Calculated properties

crystal  system  method  remark  result
perovskite SrTiO3 with 1 La for Sr and 1 Al for Ti in 4 formula units  lowest arrangement found, stress-free, space group P1  PBEsol  not checked against measurements  wavenumber of the lowest-lying optic mode at the Brillouin-zone centre (20-atom cell, no LO–TO splitting) 45 cm^-1; highest optical phonon frequency at q = 0 (20-atom cell, no non-analytical correction) 809 cm^-1
rutile phase of TiO2  P42/mnm phase under (001) epitaxial strain to match RhO2  PBEsol  not checked against measurements  wavenumber of the lowest-lying optic mode at the Brillouin-zone centre (24-atom cell, no LO–TO splitting) 48 cm^-1; highest optical phonon frequency at q = 0 (24-atom cell, no non-analytical correction) 845 cm^-1
TiO2 in the rutile structure with 4 Ta in place of Ti and 1 vacant Ti site for every 16 formula units  lowest-energy config. found, stress σ = 0, s.g. C2  PBEsol  not checked against measurements; the rutile cell can't hold a distortion that may lower it  wavenumber of the lowest-lying optic mode at the Brillouin-zone centre (47-atom cell, no LO–TO splitting) 56 cm^-1; highest optical phonon frequency at q = 0 (47-atom cell, no non-analytical correction) 890 cm^-1
rutile TiO2 with 2 Ti replaced by Y and 1 oxygen vacancy in a supercell of 8 formula units  lowest-energy config. found, fully strained (110) epi film on MoO2, SG C2  PBEsol  not checked against measurements; the rutile cell is partly reconstructed; functionals give different space groups; for one orientation of the dopants  wavenumber of the lowest-lying optic mode at the Brillouin-zone centre (23-atom cell, no LO–TO splitting) 65 cm^-1; highest optical phonon frequency at q = 0 (23-atom cell, no non-analytical correction) 815 cm^-1
rutile TiO2 supercell (8 formula units) with 1 Si substituting for Ti  (001) layer biaxially strained by 0%, C2/m space group  PBEsol  not checked against measurements  wavenumber of the lowest-lying optic mode at the Brillouin-zone centre (24-atom cell, no LO–TO splitting) 72 cm^-1; highest optical phonon frequency at q = 0 (24-atom cell, no non-analytical correction) 812 cm^-1
perovskite KTaO3  (001) film at -1% biaxial strain, space group P4mm  PBEsol  not checked against measurements  wavenumber of the lowest-lying optic mode at the Brillouin-zone centre (20-atom cell, no LO–TO splitting) 70 cm^-1; highest optical phonon frequency at q = 0 (20-atom cell, no non-analytical correction) 947 cm^-1
rutile TiO2 supercell (8 formula units) with 3 Sn substituting for Ti  one special quasirandom structure, stress-free, space group C2  PBEsol  not checked against measurements; functionals give different space groups  wavenumber of the lowest-lying optic mode at the Brillouin-zone centre (24-atom cell, no LO–TO splitting) 56 cm^-1; highest optical phonon frequency at q = 0 (24-atom cell, no non-analytical correction) 770 cm^-1
rutile phase of TiO2  film orientation: (101), strain: 50% of the misfit to WO2, space group: P1  PBEsol  not checked against measurements  wavenumber of the lowest-lying optic mode at the Brillouin-zone centre (24-atom cell, no LO–TO splitting) 24 cm^-1; highest optical phonon frequency at q = 0 (24-atom cell, no non-analytical correction) 771 cm^-1
anatase TiO2 with 2 Al for Ti and 2 F for O in 8 formula units  lowest arrangement found, stress-free, space group P2221  PBEsol  not checked against measurements  wavenumber of the lowest-lying optic mode at the Brillouin-zone centre (24-atom cell, no LO–TO splitting) 64 cm^-1; highest optical phonon frequency at q = 0 (24-atom cell, no non-analytical correction) 838 cm^-1
B1 MgO with 1 substitutional Be on the Mg sublattice per 16-formula-unit supercell  monoclinic Cm-phase film, (111) orientation, biaxial strain of -1%  PBEsol  not checked against measurements  wavenumber of the lowest-lying optic mode at the Brillouin-zone centre (32-atom cell, no LO–TO splitting) 197 cm^-1; highest optical phonon frequency at q = 0 (32-atom cell, no non-analytical correction) 687 cm^-1
Ruddlesden-Popper Sr3Ti2O7 with Ti-site Zr substitution (x = 2/2 per formula unit)  lowest-energy config. found, stress σ = 0, s.g. P21  PBEsol  not checked against measurements  wavenumber of the lowest-lying optic mode at the Brillouin-zone centre (24-atom cell, no LO–TO splitting) 29 cm^-1; highest optical phonon frequency at q = 0 (24-atom cell, no non-analytical correction) 800 cm^-1
rutile-phase TiO2 containing 2 Sc in place of Ti and 2 F in place of O per 8 formula units  lowest-energy config. found, stress σ = 0, s.g. P1  PBEsol  not checked against measurements  wavenumber of the lowest-lying optic mode at the Brillouin-zone centre (24-atom cell, no LO–TO splitting) 85 cm^-1; highest optical phonon frequency at q = 0 (24-atom cell, no non-analytical correction) 808 cm^-1
Ruddlesden-Popper phase Sr4Ti3O10  (001) film clamped to the lattice of SrVO3, space group Cmce  PBEsol  not checked against measurements  wavenumber of the lowest-lying optic mode at the Brillouin-zone centre (34-atom cell, no LO–TO splitting) 73 cm^-1; highest optical phonon frequency at q = 0 (34-atom cell, no non-analytical correction) 855 cm^-1
perovskite LaAlO3  stress-free, space group Imma  PBEsol  not checked against measurements  wavenumber of the lowest-lying optic mode at the Brillouin-zone centre (20-atom cell, no LO–TO splitting) 34 cm^-1; highest optical phonon frequency at q = 0 (20-atom cell, no non-analytical correction) 753 cm^-1
rutile TiO2/HfO2 (001) superlattice  1 and 1 cation planes in turn, stress-free, space group Cmm2  PBEsol  not checked against measurements; its symmetry isn't settled; a negative frequency is imaginary  wavenumber of the lowest-lying optic mode at the Brillouin-zone centre (24-atom cell, no LO–TO splitting) -11 cm^-1; highest optical phonon frequency at q = 0 (24-atom cell, no non-analytical correction) 812 cm^-1
a (100) superlattice of rutile TiO2 and GeO2  3 and 1 cation planes in turn, stress-free, space group P2/m  PBEsol  not checked against measurements  wavenumber of the lowest-lying optic mode at the Brillouin-zone centre (24-atom cell, no LO–TO splitting) 66 cm^-1; highest optical phonon frequency at q = 0 (24-atom cell, no non-analytical correction) 797 cm^-1
(In + Ta)-doped rutile TiO2 (8-f.u. cell, Ti sites substituted with 1 In and 1 Ta)  lowest-energy config. found, stress σ = 0, s.g. P1  PBEsol  not checked against measurements; functionals give different space groups  wavenumber of the lowest-lying optic mode at the Brillouin-zone centre (24-atom cell, no LO–TO splitting) 39 cm^-1; highest optical phonon frequency at q = 0 (24-atom cell, no non-analytical correction) 826 cm^-1
(Sc, F) co-substituted perovskite SrTiO3 (1 Sc on Ti sites and 1 F on O sites per 4 formula units)  lowest-energy config. found, stress σ = 0, s.g. P1  PBEsol  not checked against measurements  wavenumber of the lowest-lying optic mode at the Brillouin-zone centre (20-atom cell, no LO–TO splitting) 33 cm^-1; highest optical phonon frequency at q = 0 (20-atom cell, no non-analytical correction) 802 cm^-1
rutile TiO2 with 1 Ti replaced by Mg and 1 oxygen vacancy in a supercell of 8 formula units  lowest-energy config. found, fully strained (101) epi film on SnO2, SG P1  PBEsol  not checked against measurements; for one orientation of the dopants  wavenumber of the lowest-lying optic mode at the Brillouin-zone centre (23-atom cell, no LO–TO splitting) 73 cm^-1; highest optical phonon frequency at q = 0 (23-atom cell, no non-analytical correction) 855 cm^-1
rutile TiO2 with 2 Ga for Ti and 1 O vacancy in 8 formula units  lowest arrangement found, (001) film at -2% biaxial strain, space group P1  PBEsol  not checked against measurements  wavenumber of the lowest-lying optic mode at the Brillouin-zone centre (23-atom cell, no LO–TO splitting) 58 cm^-1; highest optical phonon frequency at q = 0 (23-atom cell, no non-analytical correction) 840 cm^-1
rutile TiO2  (001) film at 0% biaxial strain, space group I212121  PBEsol  not checked against measurements; its symmetry isn't settled  wavenumber of the lowest-lying optic mode at the Brillouin-zone centre (24-atom cell, no LO–TO splitting) 8 cm^-1; highest optical phonon frequency at q = 0 (24-atom cell, no non-analytical correction) 795 cm^-1
Ruddlesden-Popper phase Sr4Ti3O10  (001) film at -1% biaxial strain, space group Cmce  PBEsol  not checked against measurements  wavenumber of the lowest-lying optic mode at the Brillouin-zone centre (34-atom cell, no LO–TO splitting) 63 cm^-1; highest optical phonon frequency at q = 0 (34-atom cell, no non-analytical correction) 837 cm^-1
(Mg, La) co-substituted perovskite SrTiO3 (1 Mg on Ti sites and 2 La on Sr sites per 4 formula units)  lowest-energy config. found, stress σ = 0, s.g. P1  PBEsol  not checked against measurements  wavenumber of the lowest-lying optic mode at the Brillouin-zone centre (20-atom cell, no LO–TO splitting) 67 cm^-1; highest optical phonon frequency at q = 0 (20-atom cell, no non-analytical correction) 774 cm^-1
TiO2 (anatase, 12 f.u.) with 2 of the Ti sites occupied by B and 1 of the O sites vacant  lowest-energy config. found, stress σ = 0, s.g. P1  PBEsol  not checked against measurements  wavenumber of the lowest-lying optic mode at the Brillouin-zone centre (35-atom cell, no LO–TO splitting) 89 cm^-1; highest optical phonon frequency at q = 0 (35-atom cell, no non-analytical correction) 1352 cm^-1
4-formula-unit SrTiO3 perovskite supercell with 1 Ba substituted for Sr  (110) film at -2% biaxial strain, space group Pmm2  PBEsol  not checked against measurements; for one orientation of the dopants  wavenumber of the lowest-lying optic mode at the Brillouin-zone centre (20-atom cell, no LO–TO splitting) 58 cm^-1; highest optical phonon frequency at q = 0 (20-atom cell, no non-analytical correction) 840 cm^-1
(La, Al) co-substituted perovskite SrTiO3 (1 La on Sr sites and 1 Al on Ti sites per 4 formula units)  lowest-energy config. found, fully strained (111) epi film on SrRuO3, SG P1  PBEsol  not checked against measurements; for one orientation of the dopants  wavenumber of the lowest-lying optic mode at the Brillouin-zone centre (20-atom cell, no LO–TO splitting) 56 cm^-1; highest optical phonon frequency at q = 0 (20-atom cell, no non-analytical correction) 796 cm^-1
rutile TiO2/GeO2 (100) superlattice  1 and 1 cation planes in turn, stress-free, space group Cmmm  PBEsol  not checked against measurements  wavenumber of the lowest-lying optic mode at the Brillouin-zone centre (12-atom cell, no LO–TO splitting) 96 cm^-1; highest optical phonon frequency at q = 0 (12-atom cell, no non-analytical correction) 798 cm^-1
rutile TiO2 with 2 Ti replaced by Sc and 1 oxygen vacancy in a supercell of 8 formula units  lowest-energy config. found, fully strained (101) epi film on MoO2, SG P1  PBEsol  not checked against measurements  wavenumber of the lowest-lying optic mode at the Brillouin-zone centre (23-atom cell, no LO–TO splitting) 97 cm^-1; highest optical phonon frequency at q = 0 (23-atom cell, no non-analytical correction) 805 cm^-1
rutile TiO2 with 2 Ti replaced by Ga and 1 oxygen vacancy in a supercell of 8 formula units  lowest-energy config. found, fully strained (101) epi film on IrO2, SG P1  PBEsol  not checked against measurements; for one orientation of the dopants  wavenumber of the lowest-lying optic mode at the Brillouin-zone centre (23-atom cell, no LO–TO splitting) 65 cm^-1; highest optical phonon frequency at q = 0 (23-atom cell, no non-analytical correction) 838 cm^-1
TiO2 in the anatase structure with Ti-site substitution of 3 Ce per 8 f.u.  one special quasirandom structure, stress-free, space group P1  PBEsol  not checked against measurements; the anatase cell is probably only metastable; the anatase cell is partly reconstructed; functionals give different forms of the anatase cell  wavenumber of the lowest-lying optic mode at the Brillouin-zone centre (24-atom cell, no LO–TO splitting) 40 cm^-1; highest optical phonon frequency at q = 0 (24-atom cell, no non-analytical correction) 805 cm^-1
rutile TiO2 with 1 substitutional Mg_Ti and 1 interstitial Mg in 16 formula units  lowest-energy config. found, stress = 0, SG Cm  PBEsol  not checked against measurements; the rutile cell can't hold a distortion that may lower it  wavenumber of the lowest-lying optic mode at the Brillouin-zone centre (49-atom cell, no LO–TO splitting) 84 cm^-1; highest optical phonon frequency at q = 0 (49-atom cell, no non-analytical correction) 851 cm^-1
anatase polymorph of TiO2 with 2 O-site vacancies and substitution of 4 Ti by Al per 12 formula units  lowest-energy config. found, stress = 0, SG C2/c  PBEsol  not checked against measurements  wavenumber of the lowest-lying optic mode at the Brillouin-zone centre (34-atom cell, no LO–TO splitting) 101 cm^-1; highest optical phonon frequency at q = 0 (34-atom cell, no non-analytical correction) 959 cm^-1